surface reaction Al(CH₃)₂(ads) + RhCl(CO)₂(ads) → Al(CH₃)₂Cl(ads) + Rh(CO)₂(ads) on Rh(211) by RPBE//rev-vdW-DF2 (remark: this method puts whole depositions too far uphill) => reaction energy for separately adsorbed reactants and products -0.45 eV
the aqueous cleavage of the Ge-Si bond of Ge(OSiH3)3-SiH3 (a cluster model of SiGe under its native oxide) by F⁻, 3 further explicit waters, etchant at 1 mol/L, associative path by PBE0-D3(BJ)/SMD//B3LYP-D4 (remark: this method missed its lab check; no saddle was found, so a constrained structure stands in for it; in ωB97M-V/SMD it lies below a neighboring minimum, so is no barrier from that side) => ΔG of TS1 for Ge-F bond formation at 25 °C with respect to the separate reactants 31.8 kJ mol⁻¹
gas-phase dissociation SiH2(OSiMe3)⁺ → SiH(OSiMe3)⁺ + H by ωB97M-V//ωB97X-D3(BJ) (remark: not checked against measurements) => energy of dissociation at 0 K 3.70 eV
alpha-Al2O3 in R-3c, Ru on Al's site, net spin 1 μB at charge 0 and 0 μB at charge -1 by DFT-r2SCAN (remark: from an extrapolated curve; such barriers missed their lab check, and real ones can be far lower) => Eb,p (classical, CC diagram, q = -1 before capture) 1.63 eV
magnesium–hafnium pair on the aluminum sublattice at the 180-degree (101̄0) domain wall in wurtzite-type AlN, IDB* inversion domain boundary, zigzag, net defect charge 0e, x, y, z = (0.333, 0.667, 0) and (-0.667, -0.333, 0) in the nonpolar parent phase, one defect in every 93 Å² of boundary by LDA on r2SCAN+rVV10 geometries (remark: not checked against measurements) => energy of attraction between the defect and the domain wall (negative if they repel) 0.083 eV, defect energy offset between the two domains, magnitude 0.000 eV
gas-phase reaction ZnMe2(NHMe2) → ZnMe2 + HNMe2 by a collision-limit estimate on r2SCAN-D4//PBE0-D3(BJ) (remark: not checked against measurements; at the collision or kT/h limit) => upper bound on log10(k∞/s⁻¹) at 300 °C 13.1
bare, unpassivated NiSi(010) (space group No. 62, Pnma setting, b shortest), surface Ni atom (bonded to 4 Si, and to Cl of the adsorbate; 0.2 Å above the adsorbate-free surface's top heavy atom) beside reacted AlMe2Cl (split into CH3AlCl (on Ni and Si) and CH3 (on Si)), at a coverage of 0.89/nm² by PBEsol ΔSCF on r2SCAN+rVV10 geometries (remark: its lab check passed, but had no case like this; the thin slab distorts; the surface is metastable, as it has a lower form; its calibration, in a metal, may not carry over; other products may be lower) => nickel 2p3/2 electron binding energy below the Fermi level after calibration against a single experimental peak 852.78 eV
(001)-oriented SrTiO₃/BaTiO₃ perovskite superlattice, 1 and 3 cation planes in turn, stress-free, space group Cm by DFT (LDA) (remark: not checked against measurements) => computed VBM–CBM gap 2.02 eV
pristine NiAl(110), Si atom (in C2H6ClSi; bonded to 2 C and Cl, and to Ni of the surface) of reacted SiMe2Cl2 (split into C2H6ClSi (on Al and Ni) and Cl (on Al and Ni)), at a coverage of 1.08/nm² by RPBE ΔSCF on r2SCAN+rVV10 geometries (remark: its lab check passed, but had no case like this; other products may be lower) => silicon 2p3/2 electron binding energy below the Fermi level after calibration against a single experimental peak 100.31 eV
cleavage of the Ge–O bond by HCl in water for the Ge(OH)₃-OGe(OH)₃ cluster model of GeO₂, 3 additional explicit water molecules, 1 M preassociated etchant, associative pathway by ωB97M-V/SMD//B3LYP-D4 (remark: this method missed its lab check; the change with temperature is unreliable) => activation free energy at 80 °C (largest rise from the reactants or any earlier minimum) 32.0 kJ mol⁻¹, log10 of the per-bond transition state theory rate in s⁻¹ at 80 °C with 1 M preformed etchant complex 8.1
diamond cubic Si in Fd-3m, Ru on Si's site, neutral by DFT-PBEsol (remark: from a small supercell, whose images affect the defect strongly) => Ru-Si bond length (4 nearest Si atoms) 2.30 Å, stretching force constant between ruthenium and each of its 4 nearest silicon atoms 10.3 eV/Å²
the gas-phase reaction Al(CH3CH(CH3)O)(CH3)2 + cyclo[OSiH2OSiH2OSiH2OSiH2] → Al(OSiH2OSiH2OSiH2OSiH2CH3)(CH3CH(CH3)O)(CH3), second reactant: a molecular model of a siloxane ring of four Si; surface modeled: silica by PBE0-D3(BJ)//ωB97X-D3(BJ) (remark: not checked against measurements) => activation enthalpy at 298 K relative to the separated reactants on the singlet surface 12.9 kJ mol⁻¹
wurtzite aluminum nitride in #186, vacancy–H defect pair (V_N–Hᵢ), charge +1, spin 1/2, about C1 symmetry, nucleus: Al with 1 H at 1.79 Å and 3 N at 1.84 to 1.85 Å, 3.43 Å from the atom with the most spin by DFT-HSE06 (remark: this charge is never the stable one; the isotropic part lacks core polarization) => a_iso(²⁷Al) 30.1 MHz, ²⁷Al anisotropic hyperfine constant b (A∥ = a + 2b) 4.07 MHz
bare ruthenium(0001), reaction Hf(NEtMe)4 → Hf(NEtMe)3* + NEtMe* (Hf(NEtMe)4 = tetrakis(ethylmethylamido)hafnium) at a full inhibitor layer of bis(dimethylamino)dimethylsilane (bound by SiMe2(NMe2)2 → SiC6H17N2* + ½ H2; 1.9 per nm²), lateral cell area 1.57 nm², under 10 Pa of gas by transition-state theory on optB88-vdW//r2SCAN+rVV10 (remark: not checked against measurements; an unconfirmed saddle; the inhibitors move aside, over an unknown barrier; with estimated vibrations) => log10[k(250 °C)/s⁻¹] for the adsorbed precursor state reacting -20.0
bare tungsten(110), tris(dimethylamino)(methyl)silane adsorbed, lateral cell area 1.13 nm², under 10 Pa of gas by transition-state theory on optB88-vdW//r2SCAN+rVV10 (remark: not checked against measurements) => lg θeq for molecular adsorption at 250 °C, with no reactions considered -3.4
bare Mo(110), reaction Mo(PhEt)2 → C16H19Mo* + H* (by C-H scission; Mo(PhEt)2 = bis(ethylbenzene)molybdenum) at a full inhibitor layer of butanal (bound by butanal → C4H7O* + ½ H2; 5.9 per nm²), less one molecule per cell,, 1.54 nm² cell, gas at 10 Pa by transition-state theory on r2SCAN+rVV10 (remark: not checked against measurements; with estimated vibrations) => Arrhenius activation energy of the surface reaction starting from the adsorbed state at 250 °C 1.59 eV, log10 of the pre-exponential factor for the reaction from the adsorbed state in s⁻¹ at 250 °C 12.5, log10[k(250 °C)/s⁻¹] for the adsorbed precursor state reacting -2.8, common logarithm of the rate coefficient for the reverse process (per second) at 250 °C 3.7, decadic logarithm of the reaction probability per incident molecule at 250 °C -15.8
a free-standing (011) film of 8 cation layers cut from polar orthorhombic (Pca21) HfO2, polar axis c, with 3 H2O taken up on each face and 1 × (H⁺ taken off on the positive face and H⁺ added on the negative face) per 37 Å² cell by r2SCAN on r2SCAN+rVV10 geometries (remark: not checked against measurements) => surface energy σ (mean of both faces, relative to the crystal and free H2O at 0 K) -0.16 J m⁻², ΔE vs. bulk m-phase (P21/c) and free H₂O at 0 K 15.0 meV per cation, parent bulk phase energy with the monoclinic (P21/c) bulk set to zero 61.7 meV per cation
amorphous In-Ga-Zn oxide (In:Ga:Zn = 5:1:3), In atom (bonded to 6 O; 3.30 Å from the defect) at an O vacancy holding one H (charge +1; as H on metal; the missing O was bonded to 3 In and 1 Zn; nearest metals Zn at 1.6 Å, In at 2.1 Å, In at 2.6 Å, Zn at 3.0 Å and In at 3.0 Å) by DFT-r2SCAN (remark: not checked against measurements; a learned potential made the glass; without the cell's charged background, about 0.2 eV higher per unit of positive charge; with the core hole its sign may differ) => initial-state In 1s core-level binding energy shift relative to the In average in the defect-free film 0.27 eV, initial-state In 1s core-level shift (CLS) from the same atom's binding energy in the pristine structure 0.02 eV
a-InGaZnO (In:Ga:Zn = 10:1:1), O atom (bonded to 4 In; 3.66 Å from the defect) at interstitial H (charge -1; as a hydroxyl; nearest metals Ga at 2.4 Å, In at 2.4 Å, Zn at 2.6 Å, In at 2.8 Å and In at 3.1 Å) by DFT-r2SCAN (remark: not checked against measurements; a learned potential made the glass; metals trap two of the electrons, and in HSE06 such forms are almost never as stable as charge +1; includes a lasting rearrangement of the glass; without the cell's charged background, about 0.2 eV higher per unit of positive charge; with the core hole its sign may differ) => initial-state O 1s core-level binding energy shift relative to the O average in the defect-free film -0.32 eV, initial-state O 1s core-level shift (CLS) from the same atom's binding energy in the pristine structure -0.06 eV
reactant complex (RC) of the protolysis SnCl₄(g) + N₂H₄(g) → Sn(NH₂NH)Cl₃(g) + HCl(g), calculated as a singlet by r2SCAN-D4//ωB97X-D3(BJ) (remark: not checked against measurements) => enthalpy change from the free reactants at 298 K -83.2 kJ mol⁻¹
rearranged bare β-Ga₂O₃(010) after 2-for-1 replacement of oxygen by bromine (0.7 O replaced per nm²), 1.37 nm² supercell by r2SCAN+rVV10 (remark: a rebuilt layer, which a real surface needn't reach) => broken backbonds per supercell 5
Cl on O's site in amorphous In-Zn oxide (In:Zn = 1:2), at an O site originally bonded to Zn at 1.95 Å, Zn at 2.03 Å, In at 2.12 Å, In at 2.51 Å by HSE06 (relaxed in HSE06) (remark: a learned potential made the glass; not checked against measurements; one site in one model) => reaction energy for filling the oxygen vacancy with ½Cl₂ (charge state 0 → +1, Fermi level at the CBM, negative if favorable) -2.26 eV, reaction energy for filling the oxygen vacancy with ½Cl₂ (charge state +2 → +1, Fermi level at the CBM, negative if favorable) -1.97 eV
free pair of neutral boron and indium atoms, lowest-energy electronic solution found, vs. two non-interacting atoms by scalar-relativistic CCSD(T) (remark: not checked against measurements) => pair potential V(r) at r = 1.5 Å 4.667 eV, pair potential V(r) at r = 1.6 Å 2.481 eV, pair potential V(r) at r = 1.8 Å -0.094 eV, pair potential V(r) at r = 2 Å -1.116 eV
a-InGaZnO (In:Ga:Zn = 4:2:3), O atom (bonded to 1 In, 2 Ga and 1 Zn; 3.07 Å from the defect) at an O vacancy holding one H (charge +1; as H on metal; the missing O was bonded to 2 In and 2 Ga; nearest metals Ga at 1.8 Å, Ga at 2.1 Å, In at 2.5 Å, In at 2.5 Å and Zn at 3.2 Å) by DFT-r2SCAN (remark: such values missed their lab check; a learned potential made the glass) => ¹⁷O C_Q -3.24 MHz, asymmetry parameter η of the electric field gradient tensor 0.78